{"formula": "orthorhombic SrHfO3 (strontium hafnium oxide)", "sg": "Cmcm", "case": "at the lattice parameters of SrPtO3", "xc": "G0W0+BSE", "binding energy Eb of the lowest-energy direct exciton [eV]": 0.527, "n(589 nm) with excitonic effects": 2.024}